Computed values

crystal, method, remark, log10 of the forward rate constant in s⁻¹ (200 °C), log10 of the forward rate constant in s⁻¹ (300 °C), log10 of the forward rate constant in s⁻¹ (400 °C), "log10 of the backward rate constant in s⁻¹ (300 °C, per site at unit coverages)", log10 of the reaction probability per collision from the gas (300 °C)
elementary step C2H4* + * → CH2CH* + H* on Mo(110), harmonic transition-state theory on optB88-vdW//rev-vdW-DF2, the same calculation in rev-vdW-DF2 missed its lab check on barriers, 9.4, 10.1, 10.6, 5.1, 0.0